Relaxed structures from a DFT study of S on C's site at the Si core of the Lomer edge dislocation in SiC (F-43m)

They can include metastable forms and reference structures, such as a clean host or a free molecule. Learned potentials proposed many of the starting structures, and made any amorphous part.

The defect in the dipole's cell (C279SSi280, net moment 0.1 μB), relaxed in r2SCAN:
560
Lattice="15.3561 -15.482 -1.5404 15.3562 15.482 1.5401 0 0 12.3218" pbc="T T T"
Si 15.314 -13.82 0.001
C 13.916 -12.652 0
C 16.968 -12.725 0
Si 15.756 -9.4 0
Si 18.832 -9.443 0
Si 12.748 -9.329 0
Si 9.734 -9.217 0
C 20.434 -8.354 0
C 14.281 -8.267 0
C 17.318 -8.307 0
C 8.187 -8.197 0
C 11.276 -8.213 0
Si 6.406 -5.318 0
Si 9.977 -5.32 0
Si 12.785 -5.079 0
Si 15.756 -4.994 0.001
Si 18.829 -4.952 0.001
Si 21.967 -4.883 0
Si 25.116 -4.881 0
S 8.19 -4.172 -0.001
C 5.14 -4.046 0
C 11.238 -4.045 0
C 14.188 -3.905 0.001
C 17.227 -3.861 0.001
C 20.343 -3.792 0.001
C 26.742 -3.79 0
C 23.542 -3.693 0
Si 7.043 -1.021 -0.001
Si 9.34 -1.023 -0.001
Si 4.172 -0.673 0
Si 12.207 -0.677 0
Si 1.121 -0.581 0.001
Si 15.259 -0.585 0
Si 18.357 -0.52 0.001
Si 28.728 -0.515 0
Si 21.55 -0.369 0.001
Si 25.534 -0.367 0
C 15.064 -14.905 1.541
Si 14.078 -11.567 1.542
Si 17.126 -11.631 1.54
C 18.761 -10.561 1.541
C 15.666 -10.491 1.541
C 12.679 -10.377 1.542
Si 8.188 -7.204 1.543
Si 14.303 -7.201 1.544
Si 17.334 -7.194 1.54
Si 20.438 -7.202 1.541
Si 23.542 -7.206 1.54
C 12.787 -6.122 1.543
C 15.796 -6.085 1.541
C 18.872 -6.077 1.541
C 21.989 -6.037 1.54
Si 14.058 -2.82 1.545
Si 17.105 -2.758 1.54
Si 20.258 -2.666 1.542
Si 26.825 -2.666 1.54
Si 23.539 -2.537 1.54
C 3.922 -1.758 1.541
C 12.459 -1.759 1.542
C 15.475 -1.67 1.54
C 18.566 -1.613 1.541
C 28.524 -1.61 1.54
C 21.774 -1.481 1.54
C 25.313 -1.48 1.54
Si 6.238 1.448 1.542
Si 10.14 1.448 1.539
Si 3.047 1.601 1.541
Si 13.328 1.602 1.541
Si 16.415 1.662 1.54
Si 19.435 1.756 1.541
Si 27.648 1.757 1.54
Si 22.252 2.083 1.541
Si 24.831 2.083 1.54
C 8.185 2.412 1.54
C 4.78 2.658 1.54
C 11.595 2.659 1.539
C 14.762 2.759 1.539
C 17.813 2.83 1.541
C 20.699 3.048 1.541
C 26.385 3.048 1.54
C 23.542 3.322 1.54
Si 6.623 5.947 1.54
Si 9.75 5.947 1.54
Si 12.897 6.041 1.54
Si 15.975 6.083 1.54
Si 18.982 6.152 1.54
Si 21.997 6.265 1.541
C 8.187 7.111 1.54
C 11.296 7.13 1.54
C 14.413 7.179 1.54
C 17.449 7.217 1.541
C 20.455 7.27 1.54
Si 18.948 10.403 1.54
Si 12.9 10.533 1.54
Si 15.979 10.491 1.541
C 14.506 11.623 1.54
C 17.546 11.579 1.541
Si 11.304 -7.218 1.557
C 6.627 -6.199 1.56
C 9.748 -6.199 1.56
Si 5.233 -3.013 1.556
Si 11.148 -3.012 1.554
C 6.745 -2.019 1.552
C 9.633 -2.019 1.552
Si 8.19 -3.012 1.794
Si 15.313 -13.82 3.081
C 13.916 -12.653 3.081
C 16.968 -12.724 3.081
Si 15.754 -9.4 3.082
Si 18.832 -9.442 3.081
Si 12.75 -9.331 3.086
Si 9.73 -9.216 3.084
C 20.433 -8.353 3.081
C 14.281 -8.268 3.082
C 17.317 -8.306 3.081
C 8.187 -8.197 3.082
C 11.277 -8.221 3.092
Si 6.634 -5.168 3.097
Si 9.744 -5.167 3.097
Si 12.75 -5.074 3.085
Si 15.741 -4.992 3.082
Si 18.827 -4.951 3.081
Si 21.965 -4.883 3.081
Si 25.116 -4.881 3.08
C 8.188 -4.194 3.126
C 5.175 -4.059 3.084
C 11.202 -4.059 3.084
C 14.171 -3.908 3.081
C 17.22 -3.861 3.081
C 20.342 -3.792 3.081
C 26.745 -3.79 3.08
C 23.542 -3.693 3.081
Si 7.031 -1.003 3.111
Si 9.347 -1.003 3.111
Si 4.169 -0.671 3.084
Si 12.215 -0.675 3.083
Si 1.12 -0.581 3.081
Si 15.256 -0.585 3.081
Si 18.359 -0.519 3.081
Si 28.729 -0.515 3.081
Si 21.549 -0.369 3.081
Si 25.533 -0.366 3.08
C 5.888 0.393 3.086
C 10.486 0.395 3.085
C 2.795 0.517 3.081
C 13.582 0.52 3.08
C 16.665 0.577 3.081
C 19.761 0.674 3.081
C 27.325 0.674 3.081
C 22.724 1.068 3.081
C 24.361 1.069 3.08
Si 8.186 3.586 3.081
Si 4.909 3.767 3.081
Si 11.467 3.766 3.08
Si 14.603 3.849 3.08
Si 17.651 3.913 3.081
Si 20.604 4.095 3.081
Si 26.48 4.096 3.08
Si 23.542 4.283 3.082
C 6.596 4.784 3.08
C 9.777 4.784 3.08
C 12.969 4.924 3.08
C 16.063 4.993 3.081
C 19.049 5.106 3.082
C 22.011 5.268 3.081
C 25.073 5.268 3.081
Si 11.29 8.279 3.08
Si 14.397 8.288 3.081
Si 17.428 8.28 3.083
Si 20.428 8.263 3.098
C 9.74 9.447 3.08
C 12.859 9.408 3.08
C 15.936 9.4 3.081
C 18.945 9.361 3.083
Si 14.627 12.724 3.081
Si 17.676 12.662 3.083
C 16.26 13.814 3.081
C 15.066 -14.906 4.621
Si 14.077 -11.568 4.622
Si 17.125 -11.63 4.622
C 18.759 -10.559 4.621
C 15.666 -10.491 4.622
C 12.68 -10.38 4.623
Si 8.188 -7.188 4.622
Si 11.281 -7.193 4.627
Si 14.295 -7.197 4.621
Si 17.331 -7.192 4.622
Si 20.437 -7.202 4.621
Si 23.542 -7.206 4.621
C 6.637 -6.183 4.624
C 9.738 -6.183 4.623
C 12.78 -6.12 4.622
C 15.792 -6.084 4.622
C 18.87 -6.076 4.621
C 21.989 -6.037 4.621
Si 5.245 -3.012 4.627
Si 11.134 -3.011 4.628
Si 14.05 -2.82 4.621
Si 17.102 -2.758 4.622
Si 20.257 -2.666 4.621
Si 26.827 -2.666 4.621
Si 23.539 -2.537 4.621
C 6.77 -2.045 4.626
C 9.608 -2.045 4.625
C 3.928 -1.757 4.621
C 12.452 -1.758 4.62
C 15.471 -1.671 4.622
C 18.564 -1.613 4.621
C 28.526 -1.611 4.621
C 21.773 -1.481 4.621
C 25.314 -1.48 4.62
Si 6.234 1.453 4.626
Si 10.143 1.453 4.627
Si 3.048 1.602 4.622
Si 13.328 1.603 4.62
Si 16.415 1.662 4.622
Si 19.435 1.757 4.621
Si 27.649 1.757 4.621
Si 22.252 2.082 4.621
Si 24.831 2.083 4.62
C 8.185 2.416 4.622
C 4.777 2.661 4.623
C 11.597 2.663 4.621
C 14.762 2.76 4.621
C 17.813 2.829 4.62
C 20.699 3.047 4.622
C 26.385 3.048 4.621
C 23.542 3.321 4.621
Si 6.622 5.948 4.621
Si 9.75 5.948 4.62
Si 12.898 6.041 4.62
Si 15.975 6.083 4.621
Si 18.981 6.151 4.626
Si 22 6.265 4.624
C 8.187 7.111 4.621
C 11.296 7.131 4.62
C 14.413 7.179 4.621
C 17.45 7.216 4.622
C 20.453 7.262 4.632
Si 18.985 10.408 4.626
Si 12.904 10.533 4.621
Si 15.991 10.492 4.622
C 14.512 11.623 4.621
C 17.563 11.576 4.621
Si 8.19 -3.164 4.654
Si 15.314 -13.821 6.161
C 13.917 -12.655 6.161
C 16.968 -12.725 6.161
Si 15.753 -9.398 6.162
Si 18.83 -9.441 6.162
Si 12.743 -9.325 6.161
Si 9.73 -9.213 6.161
C 20.433 -8.353 6.161
C 14.279 -8.266 6.161
C 17.316 -8.306 6.162
C 8.187 -8.197 6.161
C 11.273 -8.214 6.161
Si 6.643 -5.166 6.161
Si 9.736 -5.167 6.161
Si 12.742 -5.072 6.161
Si 15.74 -4.991 6.162
Si 18.824 -4.951 6.162
Si 21.965 -4.882 6.161
Si 25.117 -4.881 6.161
C 8.188 -4.187 6.161
C 5.178 -4.059 6.161
C 11.199 -4.059 6.161
C 14.168 -3.907 6.161
C 17.219 -3.861 6.161
C 20.341 -3.792 6.162
C 26.745 -3.79 6.161
C 23.542 -3.693 6.161
Si 7.039 -1.025 6.16
Si 9.342 -1.026 6.16
Si 4.176 -0.671 6.161
Si 12.204 -0.674 6.161
Si 1.123 -0.581 6.161
Si 15.256 -0.585 6.161
Si 18.355 -0.52 6.161
Si 28.73 -0.516 6.161
Si 21.549 -0.369 6.161
Si 25.534 -0.367 6.161
C 5.896 0.384 6.161
C 10.481 0.384 6.16
C 2.798 0.516 6.161
C 13.577 0.518 6.16
C 16.665 0.577 6.161
C 19.76 0.673 6.161
C 27.325 0.674 6.161
C 22.724 1.067 6.161
C 24.361 1.068 6.16
Si 8.187 3.588 6.161
Si 4.907 3.77 6.161
Si 11.467 3.769 6.16
Si 14.605 3.85 6.161
Si 17.651 3.912 6.162
Si 20.605 4.094 6.162
Si 26.479 4.096 6.162
Si 23.542 4.282 6.161
C 6.595 4.786 6.161
C 9.777 4.786 6.16
C 12.97 4.925 6.16
C 16.064 4.993 6.161
C 19.049 5.102 6.163
C 22.012 5.266 6.163
C 25.073 5.266 6.162
Si 11.291 8.28 6.161
Si 14.4 8.289 6.161
Si 17.437 8.284 6.162
Si 20.45 8.288 6.167
C 9.741 9.447 6.161
C 12.861 9.408 6.161
C 15.94 9.4 6.161
C 18.951 9.363 6.162
Si 14.63 12.724 6.161
Si 17.685 12.662 6.162
C 16.265 13.813 6.161
C 15.065 -14.906 7.702
Si 14.078 -11.568 7.701
Si 17.126 -11.631 7.701
C 18.761 -10.561 7.702
C 15.666 -10.491 7.701
C 12.68 -10.38 7.699
Si 8.188 -7.189 7.7
Si 11.281 -7.193 7.695
Si 14.295 -7.197 7.701
Si 17.33 -7.192 7.701
Si 20.437 -7.202 7.702
Si 23.542 -7.205 7.701
C 6.637 -6.184 7.698
C 9.738 -6.183 7.698
C 12.78 -6.12 7.7
C 15.792 -6.084 7.701
C 18.87 -6.076 7.702
C 21.989 -6.037 7.701
Si 8.189 -3.164 7.668
Si 5.246 -3.011 7.694
Si 11.133 -3.011 7.693
Si 14.05 -2.82 7.702
Si 17.102 -2.758 7.701
Si 20.257 -2.666 7.702
Si 26.827 -2.666 7.701
Si 23.539 -2.537 7.701
C 6.77 -2.044 7.694
C 9.607 -2.045 7.695
C 3.928 -1.757 7.702
C 12.451 -1.758 7.702
C 15.471 -1.671 7.701
C 18.564 -1.613 7.702
C 28.526 -1.611 7.701
C 21.773 -1.481 7.701
C 25.314 -1.48 7.701
Si 6.236 1.453 7.697
Si 10.142 1.453 7.694
Si 3.047 1.601 7.7
Si 13.328 1.603 7.701
Si 16.414 1.661 7.701
Si 19.435 1.756 7.702
Si 27.648 1.756 7.701
Si 22.252 2.081 7.701
Si 24.831 2.082 7.701
C 8.185 2.416 7.7
C 4.778 2.661 7.7
C 11.597 2.663 7.699
C 14.762 2.759 7.7
C 17.812 2.828 7.702
C 20.699 3.046 7.701
C 26.385 3.046 7.701
C 23.542 3.319 7.701
Si 6.622 5.948 7.702
Si 9.75 5.948 7.701
Si 12.899 6.042 7.701
Si 15.977 6.084 7.701
Si 18.987 6.156 7.701
Si 22 6.269 7.701
C 8.187 7.111 7.701
C 11.296 7.131 7.701
C 14.415 7.179 7.701
C 17.452 7.217 7.702
C 20.457 7.269 7.701
Si 18.991 10.41 7.701
Si 12.905 10.533 7.701
Si 15.993 10.493 7.702
C 14.513 11.623 7.701
C 17.565 11.576 7.701
Si 15.313 -13.821 9.241
C 13.916 -12.653 9.242
C 16.969 -12.725 9.242
Si 15.754 -9.4 9.241
Si 18.832 -9.442 9.242
Si 12.749 -9.331 9.237
Si 9.73 -9.216 9.238
C 20.434 -8.354 9.242
C 14.281 -8.268 9.24
C 17.317 -8.306 9.242
C 8.187 -8.198 9.239
C 11.277 -8.221 9.23
Si 6.634 -5.168 9.224
Si 9.744 -5.167 9.224
Si 12.75 -5.074 9.237
Si 15.741 -4.992 9.241
Si 18.827 -4.951 9.242
Si 21.965 -4.883 9.242
Si 25.116 -4.881 9.241
C 8.189 -4.195 9.197
C 5.176 -4.059 9.238
C 11.202 -4.059 9.238
C 14.171 -3.908 9.241
C 17.22 -3.861 9.242
C 20.342 -3.792 9.242
C 26.745 -3.79 9.241
C 23.542 -3.693 9.242
Si 7.032 -1.003 9.208
Si 9.346 -1.002 9.208
Si 4.169 -0.671 9.239
Si 12.215 -0.675 9.239
Si 1.12 -0.581 9.24
Si 15.255 -0.585 9.241
Si 18.359 -0.52 9.242
Si 28.729 -0.515 9.242
Si 21.549 -0.369 9.242
Si 25.533 -0.367 9.241
C 5.888 0.393 9.237
C 10.486 0.395 9.236
C 2.795 0.517 9.241
C 13.582 0.52 9.24
C 16.665 0.576 9.242
C 19.761 0.673 9.242
C 27.325 0.674 9.242
C 22.723 1.067 9.242
C 24.36 1.068 9.242
Si 8.186 3.586 9.24
Si 4.908 3.767 9.242
Si 11.467 3.766 9.24
Si 14.603 3.849 9.241
Si 17.651 3.912 9.241
Si 20.605 4.094 9.241
Si 26.479 4.096 9.24
Si 23.542 4.282 9.241
C 6.596 4.784 9.241
C 9.777 4.784 9.241
C 12.969 4.924 9.241
C 16.063 4.993 9.241
C 19.049 5.103 9.239
C 22.012 5.266 9.24
C 25.073 5.266 9.24
Si 11.292 8.28 9.241
Si 14.4 8.289 9.241
Si 17.437 8.284 9.241
Si 20.451 8.288 9.235
C 9.741 9.447 9.242
C 12.861 9.408 9.241
C 15.94 9.4 9.241
C 18.951 9.363 9.241
Si 14.63 12.724 9.241
Si 17.684 12.662 9.24
C 16.264 13.813 9.241
Si 8.191 -3.011 10.526
C 15.065 -14.905 10.782
Si 14.077 -11.567 10.781
Si 17.126 -11.631 10.782
C 18.761 -10.561 10.782
C 15.666 -10.491 10.782
C 12.679 -10.377 10.781
Si 8.188 -7.204 10.778
Si 11.304 -7.219 10.765
Si 14.303 -7.201 10.779
Si 17.334 -7.194 10.783
Si 20.438 -7.202 10.781
Si 23.542 -7.206 10.781
C 6.627 -6.199 10.762
C 9.748 -6.199 10.761
C 12.787 -6.122 10.779
C 15.796 -6.085 10.782
C 18.872 -6.077 10.782
C 21.989 -6.037 10.782
Si 5.231 -3.013 10.766
Si 11.148 -3.012 10.767
Si 14.058 -2.82 10.778
Si 17.105 -2.758 10.783
Si 20.258 -2.666 10.782
Si 26.826 -2.666 10.782
Si 23.539 -2.537 10.782
C 6.745 -2.019 10.769
C 9.634 -2.019 10.768
C 3.922 -1.757 10.782
C 12.459 -1.758 10.78
C 15.475 -1.67 10.782
C 18.567 -1.613 10.782
C 28.524 -1.61 10.782
C 21.774 -1.481 10.782
C 25.314 -1.479 10.782
Si 6.236 1.448 10.781
Si 10.141 1.448 10.782
Si 3.048 1.601 10.782
Si 13.327 1.602 10.78
Si 16.415 1.662 10.782
Si 19.435 1.756 10.782
Si 27.649 1.757 10.782
Si 22.252 2.082 10.782
Si 24.831 2.083 10.781
C 8.185 2.412 10.781
C 4.779 2.658 10.783
C 11.595 2.659 10.78
C 14.761 2.759 10.782
C 17.813 2.829 10.781
C 20.699 3.047 10.782
C 26.385 3.048 10.781
C 23.542 3.321 10.782
Si 6.622 5.947 10.782
Si 9.75 5.947 10.781
Si 12.898 6.041 10.781
Si 15.975 6.082 10.781
Si 18.981 6.151 10.777
Si 22 6.265 10.778
C 8.187 7.111 10.782
C 11.296 7.13 10.781
C 14.413 7.178 10.781
C 17.45 7.216 10.78
C 20.453 7.262 10.771
Si 18.985 10.408 10.777
Si 12.904 10.533 10.781
Si 15.991 10.492 10.781
C 14.512 11.623 10.782
C 17.563 11.576 10.782
C 5.898 0.381 12.322
C 10.48 0.381 12.321
C 2.797 0.516 12.322
C 13.578 0.517 12.321
C 16.666 0.578 12.322
C 19.76 0.673 12.322
C 27.325 0.675 12.322
C 22.724 1.068 12.322
C 24.361 1.068 12.322
Si 8.187 3.585 12.322
Si 4.908 3.767 12.322
Si 11.466 3.766 12.321
Si 14.605 3.85 12.321
Si 17.651 3.912 12.322
Si 20.604 4.095 12.322
Si 26.48 4.096 12.322
Si 23.542 4.283 12.321
C 6.596 4.784 12.322
C 9.777 4.784 12.321
C 12.968 4.924 12.321
C 16.063 4.994 12.322
C 19.049 5.105 12.321
C 22.011 5.269 12.321
C 25.073 5.268 12.321
Si 11.29 8.279 12.322
Si 14.397 8.288 12.321
Si 17.429 8.28 12.32
Si 20.428 8.263 12.305
C 9.741 9.447 12.321
C 12.859 9.408 12.322
C 15.936 9.4 12.322
C 18.945 9.361 12.319
Si 14.626 12.724 12.321
Si 17.677 12.662 12.32
C 16.261 13.814 12.322
